DFT results

At the DFT-HSE06 level, a sheet of CoAlCl6 (C2) (1 layer) shows an electron affinity of 4.92 eV.
At the WC level, the (010) surface plane of ordered AgCl0.5Br0.5 (Fmm2, orthorhombic) (t_film = 5.9 Å) shows an electron affinity of 3.97 eV.
According to HSE12s+SOC, a sheet of TaMoSe4 (Cm) (1 layer) (remark: doubtful: this k-mesh is coarse for a metal) has an electron affinity of 5.31 eV.
According to DFT-r2SCAN, the (100) surface plane of calcium niobium nitride (Ca2NbN3) (C2/c, monoclinic) (t_film = 9.2 Å) has an electron affinity of 2.58 eV.
At the DFT-r2SCAN level, the (010) surface plane of beryllium mercury zinc selenide (Be2HgZnSe4) (Cm, monoclinic) (t_film = 3.9 Å) shows an electron affinity of 3.43 eV.
According to DFT-HSE06, the (111) surface of Ba2OsH6 (Fm-3m) (9.2 Å film) has an electron affinity of 0.80 eV.
According to r²SCAN+D3(BJ), a (11-20) film of MgHgI2 (about 8 Å thick (on the ordered crystal's own axes), with Cl for the outermost I) has an electron affinity of 2.89 eV.
At the rMS-RPBEl level, the (100) surface of Cd2ZnSeTe2 (Cmc21) (6.6 Å film) shows an electron affinity of 3.54 eV.